First-principles data

We ran transition-state theory on HSE06-D3(BJ)//r2SCAN+rVV10 on the reaction O-H* + Ru(EtCp)(dmpd) → O-Ru(EtCp)* + Hdmpd (Ru(EtCp)(dmpd) = (2,4-dimethylpentadienyl)(ethylcyclopentadienyl)ruthenium) at a full inhibitor layer of butylphosphonic acid (bound by BuPO3H2 + OH* → PC4H10O3* + H2O; 0.7 per nm²) on methylated a-SiO2 (SiOCH model) with 2.8 Si-CH3 and 1.4 OH per nm² (1.45 nm² slab cell, gas phase at 10 Pa) (remark: not checked against measurements; from a constrained structure, not a true saddle; one patch of a glass that a learned potential made; the slab may have a lower form; the top may be a constrained point on the way into the layer; with estimated vibrations) and found that its lg(r_net / s⁻¹) per site, competing pathways excluded, T = 150 °C is -17.8, its lg(r_net / s⁻¹) per site, competing pathways excluded, T = 250 °C is -14.7 and its lg(r_net / s⁻¹) per site, competing pathways excluded, T = 350 °C is -12.5. We ran transition-state theory on rev-vdW-DF2//r2SCAN+rVV10 on the reaction N-[C4H8O]* + Mo(NtBu)2(NMe2)2 → N-Mo(NtBu)2(NMe2)* + [C4H8O]NMe2* (Mo(NtBu)2(NMe2)2 = bis(tert-butylimido)bis(dimethylamido)molybdenum) at a full inhibitor layer of butanal (bound by butanal → C4H8O*; 0.9 per nm²) on amorphous Si3N4 with 4.3 NH2 and 4.3 NH per 100 Å² of surface (1.16 nm² slab cell, gas phase at 10 Pa) (remark: not checked against measurements; crowded by its periodic images; from a constrained structure, not a true saddle; its edge-sharing tetrahedra may be unusually reactive; one patch of a glass that a learned potential made; the final products' energy is unknown; the slab has a lower form; with estimated vibrations) and found that its lg(r_net / s⁻¹) per site, competing pathways excluded, T = 150 °C is -54.2, its lg(r_net / s⁻¹) per site, competing pathways excluded, T = 250 °C is -44.7 and its lg(r_net / s⁻¹) per site, competing pathways excluded, T = 350 °C is -38.2.